r2SCAN+rVV10 predicts that a freestanding ZrO2 membrane with (101) faces and 8 cation layers, derived from the polar oIII polymorph (Pca2_1) (bulk polarization along c, 1×2 supercell, OH⁻ on the positive termination and H⁺ on the negative one, each at a coverage of 1 per 74 Å² cell) (remark: not checked against measurements; includes the effect of the field from its faces' net charge) has an excess stress per surface in the direction of the 5.06 Å cell edge (positive values tensile) of -1.18 N/m, an excess in-plane normal force per unit width per face perpendicular to the 5.06 Å cell edge (positive in tension) of 3.14 N/m and an unsigned excess shear stress τ per film face along the cell's 5.06 Å side of 0.58 N/m.

r2SCAN+rVV10 predicts that a free-standing (001) film of 2 cation layers cut from tetragonal (P42/nmc) Hf0.5Zr0.5O2 (indexed on a 3.6 × 3.6 × 5.2 Å cell, Hf and Zr in alternate planes, with 2 H2O taken up on each face per 26 Å² cell) (remark: not checked against measurements; the film left that phase as it relaxed, and what it became depends on the search) has an excess stress per surface in the direction of the 5.06 Å cell edge (positive values tensile) of -1.47 N/m, an excess in-plane normal force per unit width per face perpendicular to the 5.06 Å cell edge (positive in tension) of -2.96 N/m and an unsigned excess shear stress τ per film face along the cell's 5.06 Å side of 0.02 N/m.